crystal & space group & theory & remark & result \\
\hline
ScV2B6 & P6/mmm, no. 191 & r²SCAN & - & heat of formation -0.82 eV/atom \\
Au4In2Ga & Cmcm, no. 63 & r²SCAN & - & Au 5d electron count per atom (filled states) 9.6; EF-referenced center of mass of the occupied Au 5d partial DOS -4.79 eV; In 5s electron count per atom (filled states) 1.4; EF-referenced center of mass of the occupied In 5s partial DOS -5.30 eV; In 5p electron count per atom (filled states) 2.0; EF-referenced center of mass of the occupied In 5p partial DOS -3.65 eV \\
RbGaSnTe3 & Cmcm, no. 63 & r²SCAN+rVV10 & - & interband ε2 at 0.5 eV 7.6; interband ε2 at 0.75 eV 4.4; interband ε2 at 1 eV 3.8; interband ε2 at 1.25 eV 1.8; interband ε2 at 1.5 eV 1.5; interband ε2 at 2 eV 6.0 \\
HoYCu2O4 & P-3m1, no. 164 & r²SCAN & 4f levels left out & energy above the convex hull 23 meV/atom; theoretical density 6.09 g/cm^3 \\
Zr2GaSi & Amm2, no. 38 & r²SCAN & - & interband ε2 at 0.5 eV 27; interband ε2 at 0.75 eV 28; interband ε2 at 1 eV 22; interband ε2 at 1.25 eV 20; interband ε2 at 1.5 eV 19; interband ε2 at 2 eV 19 \\
MgFeTi(PO4)3 & R3c, no. 161 & r²SCAN+U & - & mean atoms-in-molecules (AIM) charge on Mg 1.80 e; mean atoms-in-molecules (AIM) charge on Fe 2.07 e; mean atoms-in-molecules (AIM) charge on Ti 2.48 e; mean atoms-in-molecules (AIM) charge on P 3.91 e; mean atoms-in-molecules (AIM) charge on O -1.51 e \\
IrPSeS3 & C2/m, no. 12 & r²SCAN+rVV10 & - & in-plane electron effective mass 0.73 mₑ; electron effective mass for density of states calculations 2.8 mₑ; effective conduction band density of states (300 K) 1.2e+20 cm^-3; splitting between the lowest and second-lowest conduction bands 0.28 eV; mh 1.2 mₑ; hole effective mass parallel to the layers 0.89 mₑ \\
Sc7Ge2Te2 & Imm2, no. 44 & r²SCAN & - & elastic modulus c11 135 GPa; elastic modulus c12 60.4 GPa; elastic modulus c13 47.8 GPa; elastic modulus c22 114 GPa; elastic modulus c23 55.1 GPa; elastic modulus c33 124 GPa \\
Y2Pd3Ag2 & C2/m & r²SCAN & - & Vzz(Y) 2.78 ×10²¹ V/m²; ηQ(Y) 0.09; Vzz(Ag) -3.34 ×10²¹ V/m²; ηQ(Ag) 0.01 \\
C8H10N2OS & P-1, no. 2 & r²SCAN+rVV10 & - & average electron effective mass 2.80 mₑ \\
SnSeS & C2/m, no. 12 & r²SCAN+rVV10 & - & elastic modulus c46 -3.6 GPa \\
C4H6O6 & P21 & r²SCAN+rVV10 & - & shear modulus of elasticity 14.6 GPa; Young's modulus (Y) 36.6 GPa; Poisson ratio 0.25; theoretical density 1.88 g/cm^3; K 19.4 GPa; elastic anisotropy index Aᵁ 2.4 \\
LaPdPt4 & P-6m2, no. 187 & r²SCAN & - & mean atoms-in-molecules (AIM) charge on La 1.79 e; mean atoms-in-molecules (AIM) charge on Pd -0.16 e; mean atoms-in-molecules (AIM) charge on Pt -0.41 e \\
Mg3Ag4In2 & P-3m1 & r²SCAN & - & elastic modulus c11 132 GPa; elastic modulus c12 50.2 GPa; elastic modulus c13 36.5 GPa; elastic modulus c33 145 GPa; elastic modulus c44 24.5 GPa; elastic modulus c14 -24.1 GPa \\
LaIn2Bi2 & Cmcm, no. 63 & r²SCAN+rVV10 & - & N(EF) 0.40 per eV per atom \\
NaAc2PaSe6 & R3 & r²SCAN+rVV10 & - & mean atoms-in-molecules (AIM) charge on Na 0.85 e; mean atoms-in-molecules (AIM) charge on Ac 2.06 e; mean atoms-in-molecules (AIM) charge on Pa 2.19 e; mean atoms-in-molecules (AIM) charge on Se -1.19 e \\